MACE-MPA-0+D3(BJ) (machine-learned potential) predicts that HfZrS3Se [P3m1] has a C44 of 7.97 GPa and a Poisson's ratio (Hill) of 0.252.

Measurements on LiCl (Fm-3m) find a longitudinal speed of sound of 5.256 km/s (rock salt, 295 K, Hill average of single-crystal constants, ultrasonic pulse), a transverse speed of sound of 3.052 km/s (rock salt, 295 K, Hill average of single-crystal constants, ultrasonic pulse) and a Debye temperature of 422 K (calorimetric, low-temperature limit). MACE-MPA-0 (machine-learned potential) gives rock-salt LiCl [Fm-3m] a vL (polycrystal) of 5.841 km s⁻¹, a polycrystalline shear wave velocity of 3.281 km s⁻¹ and a Debye temperature from elastic constants of 419.4 K.

When SiC (P63mc) is measured, the electronic permittivity is 6.51 (2H, in the basal plane) and the refractive index is 2.6686 (2H, at 500 nm). When SiC (α (4H or 6H)) is measured, the size of the birefringence is 0.043 (single crystal, at 589 nm). GGA-PBE gives 2H-SiC [P63mc] a lowest zone-center optical phonon frequency (negative if imaginary) of 257.2 cm⁻¹, an average electronic part of the relative permittivity of 7.078, a n_avg (long-wavelength limit, mean over directions) of 2.660 and a double refraction (ne − no) of 0.069.

GGA-PBE predicts that GaAlAsSb [R3m] has a compression modulus of 55 GPa.